Calculated properties

BaH2GeO4 (I-42d), at 6 GPa by HSE06@PBE => computed electronic band gap 6.42 eV
InF₃ (R3̄c, No. 167) by HSE06@PBE => computed electronic band gap 6.06 eV [measured: band gap 8.2 eV]